Computed values

Formula & System & Functional & Remark & Result \\
\hline
*COH → *CO + *H over Ni(111) & - & RPBE//rev-vdW-DF2 & - & intrinsic activation energy of the surface step, from the adsorbed reactant 1.08 eV \\
*CHOH → *COH + *H over Ir(111) & - & rev-vdW-DF2 & this method missed its lab check & intrinsic activation energy of the surface step, from the adsorbed reactant 0.34 eV \\
N$_2$H$_4$(a) → 2 NH$_2$(a) over Rh(211) & - & optB88-vdW//rev-vdW-DF2 & the same calculation in rev-vdW-DF2 missed its lab check & intrinsic activation energy of the surface step, from the adsorbed reactant 0.32 eV; transition-state energy relative to the gas-phase reactant -1.44 eV \\
reaction Ru(C2H5)Cp(CO)2* → Ru(C2H4)Cp(CO)2* + H* on Ru(0001) precovered with 5.0 O per nm² & periodic surface cell of 1.59 square nanometres & rev-vdW-DF2 & this method missed its lab check on clean surfaces' barriers & intrinsic activation energy of the surface step, from the adsorbed reactant 0.80 eV; transition-state energy relative to the gas-phase reactant -1.39 eV; ΔE$_a$,app (covered − clean), with gas-phase reference states 0.72 eV \\
dissociation of SiHCl$_3$* into SiHCl$_2$* and Cl* on Si-terminated hexagonal MoSi$_2$(10$\bar{1}$1) & - & optB88-vdW//rev-vdW-DF2 & the same calculation in rev-vdW-DF2 missed its lab check; the saddle is mainly another motion than the bond's breaking; further bonds break past the saddle & intrinsic activation energy of the surface step, from the adsorbed reactant 0.44 eV; transition-state energy relative to the gas-phase reactant -0.09 eV \\
*SiH$_2$Cl → *SiH$_2$ + *Cl over Mo(110) & - & optB88-vdW//rev-vdW-DF2 & the same calculation in rev-vdW-DF2 missed its lab check; the saddle is mainly another motion than the bond's breaking & intrinsic activation energy of the surface step, from the adsorbed reactant 0.40 eV \\
reaction Ti(CH3CH(CH3)O)3(CH3C(CH3)O)* → Ti(CH3CH(CH3)O)3* + CH3C(CH3)O* on Si-terminated C54-TiSi2(111) & - & r²SCAN+rVV10//rev-vdW-DF2 & the same calculation in rev-vdW-DF2 missed its lab check & intrinsic activation energy of the surface step, from the adsorbed reactant 0.80 eV \\